DFT results

[DFT-r2SCAN] MoCs2F6 [P-3m1, No. 164], Cs-site Ba (BaCs), 1 out of 6 (remark: doubtful: the cell's symmetry or starting geometry may have kept it from a lower structure): calculated highest occupied to lowest unoccupied eigenvalue gap = 0.000 eV